Computed values

Q: What does rev-vdW-DF2 give for tetragonal Ba₂Pd₄SnSb₃ (P4̄m2, #115)?
A: The density of states within about 0.4 eV of the Fermi energy is 0.523 states/eV per atom.

Task: estimate the MS-B86bl result for hexagonal NbMoAlC (P6₃mc, #186).
Answer: density of states within about 0.4 eV of the Fermi energy 0.445 states/eV per atom

Q: What does HSE06 hybrid DFT give for orthorhombic Ti₄Hf₂Ir₄Co₂AlGa₃ (Fmm2, #42) (remark: doubtful: it relaxed to a cell whose proportions differ from the given one's by over 8%)?
A: The density of states within about 0.4 eV of the Fermi energy is 0.390 states/eV per atom and the ΔE_mix vs. P4̄m2 Ti₂HfIr₂CoAl₂ and P4̄m2 Ti₂HfIr₂CoGa₂ is -0.204 meV atom⁻¹.

Task: estimate the HSE06 hybrid DFT result for Al substituting for Ga (7-fold site) in Y3Cu2Ga7 (C2/m) (1 in 21).
Answer: density of states within about 0.4 eV of the Fermi energy 0.257 states/eV per atom

Q: What does BLYP give for tetragonal LaTa₂Ir₂ (I4/mmm, #139)?
A: The density of states within about 0.4 eV of the Fermi energy is 0.617 states/eV per atom.

Q: What does MS-PBEl give for a neutral Y-on-In antisite in YPdAuIn (F-43m) (32-atom cell)?
A: The density of states within about 0.4 eV of the Fermi energy is 0.454 states/eV per atom.

Task: estimate the DFT-LDA result for Mn(Pt) (site 3 of 3) in orthorhombic Pt₅Pd₂Zn (Pbam, #55) (10% Mn-doped).
Answer: density of states within about 0.4 eV of the Fermi energy 0.996 states/eV per atom, spin polarisation near the Fermi level 6.18 %, total spin magnetic moment of the cell 4.383 Bohr magnetons and largest local spin magnetic moment μ_spin 3.567 Bohr magnetons

Q: What does DFT (PBEsol) give for tetragonal YAg₂Si₂ (I4/mmm, #139)?
A: The density of states within about 0.4 eV of the Fermi energy is 0.235 states/eV per atom.

Q: What does DFT (PBEsol) give for Sc4ZrN4 (I4/m)?
A: The density of states within about 0.4 eV of the Fermi energy is 0.345 states/eV per atom.

Task: estimate the DFT (PBEsol) result for Si(Ga) in hexagonal Sc₁₀Ga₃As₃ (P6̄2m, #189) (1 out of 6).
Answer: density of states within about 0.4 eV of the Fermi energy 0.751 states/eV per atom

Task: estimate the r2SCAN meta-GGA result for Sn substituting for As in BiAsSe (Pnma) (1 in 8).
Answer: density of states within about 0.4 eV of the Fermi energy 0.166 states/eV per atom

Task: estimate the r2SCAN+D3(BJ)-ATM result for Zn(V)⁰ in cubic VZn₇ (Fm3̄m, #225) (supercell size: 32 atoms).
Answer: density of states within about 0.4 eV of the Fermi energy 0.375 states/eV per atom, spin polarisation near the Fermi level 5.34 % and largest local spin magnetic moment μ_spin 1.569 Bohr magnetons